{"compound": "shorted FeCAP made of (001)-oriented Pca21 HfO₂ and (111)-oriented, titanium-terminated TiN electrodes", "system": "8 cation planes thick, rock-salt TiN strained to fit the film, abrupt single-domain model, polarization counted from cubic fluorite, with 1/2 O removed and 1/2 F added for each outermost cation at its top interface, polarized toward the top interface", "method": "PBEsol with a finer k-mesh on r2SCAN+rVV10 geometries", "remark": "not checked against measurements; includes any change in the interface's reconstruction", "energy change from the stoichiometric interface (relative to O2 and F2 at 0 K, uncorrected) [eV per O replaced]": 0.59}
{"compound": "a shorted capacitor of polar (Pca21) Hf0.5Zr0.5O2 (001) between RuAl(110) electrodes", "system": "8 cation planes thick, ordered alloy, CsCl-type RuAl strained to fit the film, abrupt single-domain model, polarization counted from cubic fluorite, with 1/2 O removed and 1/2 N added for each outermost cation at its top interface, polarized toward the top interface", "method": "RPBE on r2SCAN+rVV10 geometries", "remark": "not checked against measurements; includes any change in the interface's reconstruction", "energy change from the stoichiometric interface (relative to O2 and N2 at 0 K, uncorrected) [eV per O replaced]": 2.34}
{"compound": "shorted FeCAP made of (001)-oriented Pca21 Hf₀.₅Zr₀.₅O₂ and (100)-oriented, oxygen-terminated IrO₂ electrodes", "system": "8 cation planes thick, ordered alloy, rutile IrO2 strained to fit the film, abrupt single-domain model, polarization counted from cubic fluorite, with 1/2 O removed and 1/2 F added for each outermost cation at its top interface, polarized toward the top interface", "method": "PBEsol on r2SCAN+rVV10 geometries", "remark": "not checked against measurements; an electrode reconstructed; the film became distorted at an interface; the reference film became distorted at an interface; includes any change in the interface's reconstruction", "energy change from the stoichiometric interface (relative to O2 and F2 at 0 K, uncorrected) [eV per O replaced]": -0.65}
{"compound": "shorted metal-ferroelectric-metal structure of Pca2_1 ZrO₂(001) with W(110) as top and bottom electrodes", "system": "8 cation planes thick, bcc W strained to fit the film, abrupt single-domain model, polarization counted from cubic fluorite, with 1/2 O removed and 1/2 F added for each outermost cation at its top interface, polarized away from the top interface", "method": "PBEsol with a finer k-mesh on r2SCAN+rVV10 geometries", "remark": "not checked against measurements; includes any change in the interface's reconstruction", "energy change from the stoichiometric interface (relative to O2 and F2 at 0 K, uncorrected) [eV per O replaced]": 0.49}